Crystal & Symmetry & Theory & Density of states within about 0.2 eV of the Fermi energy [states/eV per atom] & ⟨vF⟩ [10⁵ m/s] & Modulus of rigidity (Hill average) [GPa] & VRH Young's modulus [GPa] & Direction-averaged Drude plasma frequency [eV] & Direction-averaged ρλ [10⁻¹⁶ Ω m²] \\
\hline
AgCuZn2 intermetallic & Pmm2, no. 25 & GGA-PBEsol & 0.258 & 11.76 & 30.51 & 84.58 & 9.008 & 7.888 \\